Simulation summary

Within r²SCAN+D3(BJ), selenium substituting for sulfur (site 7 of 7) in ordered WS<sub>1.75</sub>Te<sub>0.25</sub> in No. 6 (1 in every 28 substituted) is found to have a substitution energy of 0.56 eV.

Within PET-OMat-S (machine-learned potential), lanthanum substituting for strontium (12-fold site) in Ba<sub>11</sub>Sr<sub>3</sub> intermetallic in No. 12 (1 in every 6 substituted) is found to have a substitution energy of 0.63 eV.

Within HSE06, the (11-20) face of rubidium lithium rhodium fluoride RbLiRhF<sub>6</sub> in No. 149 (thickness t = 7.9 Å) is found to have a net moment of 0.11 μB/atom.

A neutral oxygen monovacancy (next to 1 Mn and 1 Nb) in barium manganese niobium oxide Ba<sub>3</sub>MnNb<sub>2</sub>O<sub>9</sub> in No. 164 (relative to the pure elements, supercell of 30 atoms) was studied in HSE06 (remark: doubtful: it includes the strain energy of another functional's geometry), where its defect formation energy equals 6.22 eV.

The (100) surface of Fe2PtNi in I-4m2 (7.3 Å film) was studied in r2SCAN, where its work function equals 4.60 eV.

The (001) face of calcium lanthanum silicide CaLaSi<sub>2</sub> in No. 63 (thickness t = 16.4 Å) was studied in optB86b-vdW, where its calculated band gap equals 0.00 eV.

Fe<sub>3</sub>Co<sub>3</sub>Ni<sub>4</sub> intermetallic in No. 156 was studied in r2SCAN, where its density of states within about 0.4 eV of the Fermi level equals 0.792 states/eV per atom, its spin polarisation near the Fermi level equals -66.76 % and its largest spin moment on one atom equals 2.725 μB.

Within LDA, HfTiV2Mo8 in Pmm2 (remark: doubtful: it includes the strain energy of another functional's geometry) is found to have an energy of mixing from TiV3Mo8 and Hf3TiMo8 in the P-4m2 structure of -0.569 meV/atom.

Within r2SCAN, the (010) face of barium calcium niobium oxide Ba<sub>2</sub>CaNbO<sub>6</sub> in No. 12 (thickness t = 8.9 Å) is found to have a density of states within about 0.2 eV of the Fermi level of 0.976 states/eV per atom.

the MgBa<sub>2</sub>SO<sub>6</sub> (110) surface in No. 225 (thickness t = 5.5 Å) was studied in PBEsol, where its electron affinity equals 3.31 eV.

A neutral calcium monovacancy (site 2 of 3) in calcium vanadium oxide Ca<sub>5</sub>VO<sub>6</sub> in No. 12 (relative to the pure elements, supercell of 36 atoms) was studied in SOGGA (remark: not the ground state; doubtful: it includes the strain energy of another functional's geometry), where its defect formation energy equals 2.22 eV.

Within r²SCAN+rVV10, arsenic substituting for cobalt in A15 CoV<sub>3</sub> (1 in every 8 substituted) (remark: doubtful: the average over energy may be far from the value at the Fermi level itself, and can even change the other way) is found to have a density of states within about 0.4 eV of the Fermi level of 0.937 states/eV per atom.

The (11-20) surface of Hf3NbC2Si2 in P3m1 (8.0 Å film) was studied in r2SCAN, where its density of states within about 0.2 eV of the Fermi level equals 0.380 states/eV per atom.

Within r2SCAN, the (100) face of strontium cerium oxide Sr<sub>2</sub>CeO<sub>4</sub> in No. 55 (thickness t = 9.1 Å) is found to have an electron affinity of 2.91 eV.

Within optPBE-vdW, the (11-20) face of indium sulfide In<sub>2</sub>S<sub>3</sub> in No. 167 (thickness t = 9.9 Å) is found to have an ionization energy of 6.36 eV.

Fr2ThI6(0001) in P-3m1 (13.7 Å thick film) was studied in HSE06, where its surface energy equals 0.02 J/m2.

Within DD-RSH-CAM, neutral copper in an interstitial position in AcCsSSe in No. 160 (28-atom host supercell) (remark: doubtful: the k-mesh, or the interpolation on it, may be too coarse) is found to have a calculated widest gap near the Fermi level of 3.292 eV, a net spin moment of the cell of 1 μB and a largest spin moment on one atom of 0.028 μB.

Within r2SCAN, the BaSiF<sub>6</sub> (110) surface in No. 225 (thickness t = 9.0 Å) is found to have a surface energy of 0.53 J/m2.

Within PET-OMat-S+D3(BJ) (machine-learned potential), AuAgCs<sub>2</sub>Cl<sub>2</sub>Br<sub>4</sub> in No. 139 is found to have an energy of formation of -1.22 eV/atom.

Within r2SCAN, AgCu intermetallic in No. 129 is found to have a volume of 14.4 Å³/atom.

Within HSE06, ordered In<sub>0.375</sub>Ga<sub>0.25</sub>Al<sub>0.375</sub>P in No. 8 is found to have a calculated widest gap near the Fermi level of 2.107 eV and a calculated gap between filled and empty levels of 2.107 eV.

SrCuBi intermetallic in No. 194 was studied in r2SCAN, where its energy of formation equals -0.64 eV/atom.

OsRu<sub>3</sub>P<sub>2</sub>O<sub>10</sub> in No. 12 was studied in r2SCAN, where its density equals 6.450 g/cm³, its mean distance to the nearest neighbour equals 1.733 Å, its lattice constant a equals 13.74 Å, its lattice constant b equals 5.392 Å, its lattice constant c equals 5.405 Å and its β of the conventional cell equals 113.1 °.

A neutral helium interstitial defect in LiCaUF8 in I-4 (33-atom supercell) was studied in HSE06 (remark: doubtful), where its calculated widest gap near the Fermi level equals 3.439 eV.

the AlHf<sub>2</sub>C MAX phase (10-10) surface in No. 194 (thickness t = 11.2 Å) was studied in r2SCAN, where its density of states within about 0.2 eV of the Fermi level equals 0.500 states/eV per atom.

Within LDA, a neutral tin monovacancy in magnesium thallium tin sulfide MgTl<sub>2</sub>SnS<sub>4</sub> in No. 121 (relative to the pure elements, supercell of 32 atoms) (remark: doubtful: the cell's symmetry or starting geometry may have kept it from a lower structure) is found to have a defect formation energy of 4.99 eV.

Ga2Al2N3P in R3m was studied in PET-OMat-S (machine-learned potential) (remark: without LO-TO splitting), where its top optical phonon equals 705 cm-1.

A neutral sulfur monovacancy in ordered InSe<sub>0.75</sub>S<sub>0.25</sub> in No. 164 (relative to the pure elements, supercell of 48 atoms) was studied in rVV10, where its defect formation energy equals 2.42 eV.

Within HSE06, Ba<sub>2</sub>Pt intermetallic in No. 166 is found to have a calculated band gap of 0.00 eV.

Within r2SCAN, the ordered Mg<sub>0.5</sub>Cd<sub>0.25</sub>Zn<sub>0.25</sub>S (010) surface in No. 8 (thickness t = 8.0 Å) is found to have a mean distance to the nearest neighbour of 2.356 Å, a distance between the film's outermost nuclei of 6.478 Å and a shortest distance between two atoms of 2.246 Å.

The (110) face of TiNiAg intermetallic in No. 107 (thickness t = 11.2 Å) was studied in r2SCAN, where its density of states within about 0.2 eV of the Fermi level equals 0.573 states/eV per atom.

Within r2SCAN, the tantalum molybdenum carbide Ta<sub>3</sub>Mo<sub>3</sub>C<sub>4</sub> in No. 99 is found to have a lattice constant a of 3.117 Å, a lattice constant c of 12.55 Å, a density of 11.96 g/cm³, a mean distance to the nearest neighbour of 2.112 Å and a shortest distance between two atoms of 2.052 Å.